DFT results

Q: What does DFT-LDA give for perovskite SrHfO3 with 2 substitutional Ta_Hf and 1 V_Sr in 8 formula units (lowest-energy configuration found, zero stress, space group P1, pseudocubic axes a ≤ b ≤ c, single-domain response at 0 K and constant strain) (remark: not checked against measurements; the cell is polar, so this may be a frozen ferroelectric's response)?
A: The dielectric constant along b between fields of ±1 MV/cm is 35.0, the field-induced polarization at 1 MV/cm along the b axis, for the stiffer field polarity is 3.00 μC cm⁻², the charged energy density for a b-axis field of 1 MV/cm with the dielectrically stiffer polarity is 1.49 J/cm³, the induced polarization ΔP at E = 1 MV/cm in the more polarizable sense of b is 3.03 μC cm⁻² and the stored energy density at 1 MV/cm along the b axis for the softer field polarity is 1.52 J/cm³.

Task: estimate the DFT (PBEsol) result for TiO2 in the rutile structure ((110) film strained 50% of the way to the lattice of IrO2, space group Cmm2, the ideal rutile cell's axes a ≤ b, single domain at 0 K and fixed strain) (remark: the same calculation in r2SCAN+rVV10 missed its lab check; the cell is polar, so this may be a frozen ferroelectric's response; undoped rutile TiO2 comes out much too soft).
Answer: effective out-of-plane k value over ±1 MV/cm 147, P_ind normal to the film (E = 1 MV/cm) 12.96 μC cm⁻² and electrostatic energy density stored at 1 MV/cm along the film normal 6.48 J/cm³

Q: What does r²SCAN+rVV10 with PBEsol's Born charges and ε∞ give for a SrTiO3/CaTiO3 superlattice (perovskite structure, (110) orientation) (1 and 1 cation planes in turn, stress-free, space group P42mc, pseudocubic axes a ≤ b, single domain at 0 K and fixed strain) (remark: this method missed its lab check; the cell is polar, so this may be a frozen ferroelectric's response; omits the quantum motion that keeps real SrTiO3 non-polar)?
A: The mean out-of-plane relative permittivity over a field sweep of ±1 MV cm⁻¹ is 135, the out-of-plane ΔP at E = 1 MV/cm is 11.82 μC cm⁻² and the energy-storage density W at E = 1 MV/cm (E ⊥ layers) is 5.53 J/cm³.

Q: What does DFT-LDA give for perovskite-structured BaTiO3 with 1 vacancy on the Ba sublattice and 1 on the O sublattice per 8 f.u. (Cm symmetry, lowest in energy of the configurations tested, zero-stress cell, axes a_pc ≤ b_pc ≤ c_pc, single domain at constant strain and 0 K) (remark: the same calculation in r2SCAN+rVV10 missed its lab check; seems to include a switch that may be irreversible; the cell is polar, so this may be a frozen ferroelectric's response)?
A: The dielectric constant along b between fields of ±1 MV/cm is 178, the field-induced polarization at 1 MV/cm along the b axis, for the stiffer field polarity is 7.05 μC cm⁻², the charged energy density for a b-axis field of 1 MV/cm with the dielectrically stiffer polarity is 3.03 J/cm³, the induced polarization ΔP at E = 1 MV/cm in the more polarizable sense of b is 24.27 μC cm⁻² and the stored energy density at 1 MV/cm along the b axis for the softer field polarity is 11.25 J/cm³.

Q: What does r²SCAN+rVV10 with PBEsol's Born charges and ε∞ give for Mg-substituted rutile TiO2 (8-f.u. supercell, 1 Mg_Ti, 1 oxygen vacancy) (most energetically favorable configuration examined, (110) film with 0% biaxial misfit strain, symmetry Cm, ideal rutile parent-cell axes a ≤ b, constant-strain monodomain response at 0 K) (remark: this method missed its lab check; for one orientation of the dopants; the cell is polar, so this may be a frozen ferroelectric's response; undoped rutile TiO2 comes out much too soft)?
A: The effective out-of-plane k value over ±1 MV/cm is 74.2, the P_ind normal to the film (E = 1 MV/cm, stiffer sense) is 5.32 μC cm⁻² and the dielectric energy storage density under 1 MV/cm perpendicular to the film for the stiffer field sign is 2.54 J/cm³.

Q: What does r²SCAN+rVV10 with PBEsol's Born charges and ε∞ give for the RP-type layered perovskite Sr5Ti4O13 ((001) film at +2% biaxial strain, space group Cmc21, the ideal Ruddlesden-Popper cell's axes a ≤ b, single domain at 0 K and fixed strain) (remark: this method missed its lab check; the cell is polar, so this may be a frozen ferroelectric's response)?
A: The effective out-of-plane k value over ±1 MV/cm is 34.6, the P_ind normal to the film (E = 1 MV/cm) is 2.97 μC cm⁻² and the electrostatic energy density stored at 1 MV/cm along the film normal is 1.48 J/cm³.

Task: estimate the DFT (PBEsol) result for perovskite-phase SrHfO3 with Ba occupying 2 of the Sr sites in 8 formula units (one SQS supercell relaxed to zero stress, P21/m symmetry, a_pc ≤ b_pc ≤ c_pc, monodomain, fixed-strain response at T = 0 K) (remark: not checked against measurements).
Answer: dielectric constant along b between fields of ±1 MV/cm 35.4, induced polarisation along the b axis at 1 MV/cm 3.05 μC cm⁻² and volumetric capacitive energy density at 1 MV cm⁻¹ along b 1.53 J/cm³

Task: estimate the DFT (PBEsol) result for the perovskite modification of SrTiO3 ((110) film clamped to the lattice of SrVO3, space group Imm2, pseudocubic axes a ≤ b, single domain at 0 K and fixed strain) (remark: the same calculation in r2SCAN+rVV10 missed its lab check; functionals disagree on whether it's polar; seems to include a switch that may be irreversible; the cell is polar, so this may be a frozen ferroelectric's response; omits the quantum motion that keeps real SrTiO3 non-polar).
Answer: effective out-of-plane k value over ±1 MV/cm 267, P_ind normal to the film (E = 1 MV/cm, stiffer sense) 11.92 μC cm⁻² and dielectric energy storage density under 1 MV/cm perpendicular to the film for the stiffer field sign 4.75 J/cm³

Q: What does DFT-LDA give for TiO2 in the rutile structure (film orientation: (111), strain: 25% of full match to RuO2, space group: C2/m, axes: ideal rutile cell with a ≤ b, single domain, temperature: 0 K, fixed strain) (remark: the same calculation in r2SCAN+rVV10 missed its lab check; undoped rutile TiO2 comes out much too soft)?
A: The effective out-of-plane k value over ±1 MV/cm is 227, the P_ind normal to the film (E = 1 MV/cm) is 20.01 μC cm⁻² and the electrostatic energy density stored at 1 MV/cm along the film normal is 8.80 J/cm³.

Task: estimate the r²SCAN+rVV10 with PBEsol's Born charges and ε∞ result for Sr-substituted rocksalt MgO (2 Sr_Mg per 16-f.u. cell) (one quasi-random cell, stress-free, space group Fmmm, pseudocubic axes a ≤ b ≤ c, single domain at 0 K and fixed strain) (remark: not checked against measurements; r2SCAN+rVV10 misses the rise in permittivity seen in real (Be,Mg)O films).
Answer: large-signal ε_r (E ∥ c, ±1 MV/cm) 19.8, induced polarization ΔP_c (E ∥ c, 1 MV/cm) 1.67 μC cm⁻² and W_st (1 MV/cm, E ∥ c) 0.83 J/cm³

Task: estimate the DFT (PBEsol) result for rutile TiO2 with 2 Y for Ti and 1 O vacancy in 8 formula units (lowest arrangement found, (110) film at -2% biaxial strain, space group Cm, the ideal rutile cell's axes a ≤ b, single domain at 0 K and fixed strain) (remark: the same calculation in r2SCAN+rVV10 missed its lab check; for one orientation of the dopants; the cell is polar, so this may be a frozen ferroelectric's response; its symmetry isn't settled; undoped rutile TiO2 comes out much too soft).
Answer: effective out-of-plane k value over ±1 MV/cm 16.2, P_ind normal to the film (E = 1 MV/cm, stiffer sense) 1.33 μC cm⁻² and dielectric energy storage density under 1 MV/cm perpendicular to the film for the stiffer field sign 0.66 J/cm³

Q: What does r²SCAN+rVV10 with PBEsol's Born charges and ε∞ give for TiO2 in the anatase structure with Ti-site substitution of 1 Sn per 8 f.u. (-2% biaxially strained (001) film, P-42m structure, axes as in the parent anatase cell, a ≤ b, single-domain fixed-strain response at 0 K) (remark: this method missed its lab check; its symmetry isn't settled)?
A: The effective out-of-plane k value over ±1 MV/cm is 23.0, the P_ind normal to the film (E = 1 MV/cm) is 1.95 μC cm⁻² and the electrostatic energy density stored at 1 MV/cm along the film normal is 0.98 J/cm³.

Task: estimate the DFT (PBEsol) result for a SrTiO3/SrZrO3 superlattice (perovskite structure, (111) orientation) (2 and 2 cation planes in turn, stress-free, space group Pc, pseudocubic axes a ≤ b ≤ c, single domain at 0 K and fixed strain) (remark: the same calculation in r2SCAN+rVV10 missed its lab check; omits the quantum motion that keeps real SrTiO3 non-polar).
Answer: mean out-of-plane relative permittivity over a field sweep of ±1 MV cm⁻¹ 89.9, polarization induced by 1 MV/cm (normal to the layers, in the stiffer sense) 7.81 μC/cm², energy density stored at 1 MV/cm (normal to the layers, in the stiffer sense) 3.84 J/cm³, polarization induced by 1 MV/cm (normal to the layers, in the softer sense) 7.94 μC/cm² and energy density stored at 1 MV/cm (normal to the layers, in the softer sense) 3.93 J/cm³

Task: estimate the DFT-LDA result for the perovskite modification of KTaO3 ((001) film at +3% biaxial strain, space group Amm2, pseudocubic axes a ≤ b, single domain at 0 K and fixed strain) (remark: the same calculation in r2SCAN+rVV10 missed its lab check; the cell is polar, so this may be a frozen ferroelectric's response; the soft mode is very sensitive to the pseudopotentials).
Answer: effective out-of-plane k value over ±1 MV/cm 33.2, P_ind normal to the film (E = 1 MV/cm) 2.85 μC cm⁻² and electrostatic energy density stored at 1 MV/cm along the film normal 1.43 J/cm³

Task: estimate the r²SCAN+rVV10 with PBEsol's Born charges and ε∞ result for perovskite-phase SrTiO3 with Ba occupying 4 of the Sr sites in 8 formula units (one quasi-random cell, (001) film clamped to the lattice of SrVO3, space group P42mc, pseudocubic axes a ≤ b, single domain at 0 K and fixed strain) (remark: this method missed its lab check; for one orientation of the dopants; the cell is polar, so this may be a frozen ferroelectric's response; omits the quantum motion that keeps real SrTiO3 non-polar).
Answer: effective out-of-plane k value over ±1 MV/cm 20.8, P_ind normal to the film (E = 1 MV/cm, stiffer sense) 1.72 μC cm⁻² and dielectric energy storage density under 1 MV/cm perpendicular to the film for the stiffer field sign 0.85 J/cm³

Q: What does r²SCAN+rVV10 with PBEsol's Born charges and ε∞ give for perovskite-phase SrTiO3 with Ca occupying 4 of the Sr sites in 8 formula units (one quasi-random cell, (111) film at 0% biaxial strain, space group P1, pseudocubic axes a ≤ b ≤ c, single domain at 0 K and fixed strain) (remark: this method missed its lab check; the perovskite cell's tilts and polarity may come from its cation order; the cell is polar, so this may be a frozen ferroelectric's response; omits the quantum motion that keeps real SrTiO3 non-polar)?
A: The effective out-of-plane k value over ±1 MV/cm is 147, the P_ind normal to the film (E = 1 MV/cm, stiffer sense) is 10.63 μC cm⁻² and the dielectric energy storage density under 1 MV/cm perpendicular to the film for the stiffer field sign is 4.43 J/cm³.

Q: What does DFT (PBEsol) give for anatase TiO2 with 2 Ba for Ti and 2 O vacancies in 8 formula units (lowest arrangement found, stress-free, space group P-1, the ideal anatase cell's axes a ≤ b, single domain at 0 K and fixed strain) (remark: the same calculation in r2SCAN+rVV10 missed its lab check; the anatase cell is probably only metastable)?
A: The large-signal permittivity along a over ±1 MV/cm is 18.7, the P_ind along a at 1 MV/cm is 1.57 μC cm⁻² and the energy storage density at 1 MV/cm along the a axis is 0.79 J/cm³.

Task: estimate the DFT-LDA result for tin-alloyed rutile TiO2 containing 1 Sn in place of Ti per 8 formula units (coherent (101) epitaxy on MoO2, film symmetry P1, undistorted rutile basis, one domain at 0 K with the strain frozen) (remark: the same calculation in r2SCAN+rVV10 missed its lab check; for one orientation of the dopants; the cell is polar, so this may be a frozen ferroelectric's response; undoped rutile TiO2 comes out much too soft).
Answer: effective out-of-plane k value over ±1 MV/cm 132, P_ind normal to the film (E = 1 MV/cm, stiffer sense) 10.44 μC cm⁻² and dielectric energy storage density under 1 MV/cm perpendicular to the film for the stiffer field sign 5.15 J/cm³

Task: estimate the r²SCAN+rVV10 with PBEsol's Born charges and ε∞ result for TiO2 in the rutile structure with In on 2 of the Ti sites and Cl on 2 of the O sites in 8 formula units (lowest arrangement found, stress-free, space group Imma, the ideal rutile cell's axes a ≤ b, single domain at 0 K and fixed strain) (remark: this method missed its lab check; undoped rutile TiO2 comes out much too soft).
Answer: dielectric constant along b between fields of ±1 MV/cm 106, induced polarisation along the b axis at 1 MV/cm 9.27 μC cm⁻² and volumetric capacitive energy density at 1 MV cm⁻¹ along b 4.12 J/cm³

Task: estimate the DFT-LDA result for perovskite PrAlO3 (stress-free, space group R-3c, pseudocubic axes a ≤ b ≤ c, single domain at 0 K and fixed strain) (remark: not checked against measurements).
Answer: large-signal ε_r (E ∥ c, ±1 MV/cm) 22.7, induced polarization ΔP_c (E ∥ c, 1 MV/cm) 1.92 μC cm⁻² and W_st (1 MV/cm, E ∥ c) 0.96 J/cm³

Q: What does r²SCAN+rVV10 with PBEsol's Born charges and ε∞ give for TiO2 crystallized in the anatase phase (coherent (101) film at +1% biaxial strain, one C2/m domain, with a, b, c as in ideal anatase, 0 K, strain held constant) (remark: this method missed its lab check)?
A: The effective out-of-plane k value over ±1 MV/cm is 49.5, the P_ind normal to the film (E = 1 MV/cm) is 4.29 μC cm⁻² and the electrostatic energy density stored at 1 MV/cm along the film normal is 2.14 J/cm³.

Q: What does r²SCAN+rVV10 with PBEsol's Born charges and ε∞ give for Ga-substituted rutile TiO2 (16-f.u. supercell, 2 Ga_Ti, 1 oxygen vacancy) (most stable arrangement identified, unstressed, Cm (No. 8), ideal rutile frame with a ≤ b, mechanically clamped monodomain at 0 K) (remark: this method missed its lab check; functionals disagree on how polar it is; seems to include a switch that may be irreversible; the cell is polar, so this may be a frozen ferroelectric's response; undoped rutile TiO2 comes out much too soft)?
A: The large-signal ε_r (E ∥ c, ±1 MV/cm) is 233, the field-induced polarization at 1 MV/cm along c (stiffer field polarity) is 16.12 μC cm⁻², the dielectric energy density at 1 MV/cm along the stiffer of the ±c directions is 6.31 J/cm³, the induced polarization P_ind at E = 1 MV/cm (along c, softer polarity) is 24.98 μC cm⁻² and the volumetric energy density stored on charging to 1 MV/cm along c with the softer bias polarity is 8.15 J/cm³.

Task: estimate the DFT (PBEsol) result for an anatase TiO2 supercell of 12 formula units with 2 Ti replaced by Bi and 1 O vacancy (most stable of the configurations tested, unstressed P1 structure, axes as in ideal anatase with a ≤ b, single-domain constant-strain values at 0 K) (remark: the same calculation in r2SCAN+rVV10 missed its lab check; the anatase cell is partly reconstructed).
Answer: dielectric constant along b between fields of ±1 MV/cm 29.7, field-induced polarization at 1 MV/cm along the b axis, for the stiffer field polarity 2.52 μC cm⁻², charged energy density for a b-axis field of 1 MV/cm with the dielectrically stiffer polarity 1.25 J/cm³, induced polarization ΔP at E = 1 MV/cm in the more polarizable sense of b 2.57 μC cm⁻² and stored energy density at 1 MV/cm along the b axis for the softer field polarity 1.29 J/cm³

Task: estimate the r²SCAN+rVV10 with PBEsol's Born charges and ε∞ result for perovskite-phase SrTiO3 with Zr occupying 1 of the Ti sites in 4 formula units ((001) film biaxially strained by +3%, space group P1, axes a_pc ≤ b_pc, single-domain state at 0 K, mechanically clamped) (remark: this method missed its lab check; for one orientation of the dopants; the cell is polar, so this may be a frozen ferroelectric's response; its symmetry isn't settled; omits the quantum motion that keeps real SrTiO3 non-polar).
Answer: effective out-of-plane k value over ±1 MV/cm 112, P_ind normal to the film (E = 1 MV/cm, stiffer sense) 8.54 μC cm⁻² and dielectric energy storage density under 1 MV/cm perpendicular to the film for the stiffer field sign 3.25 J/cm³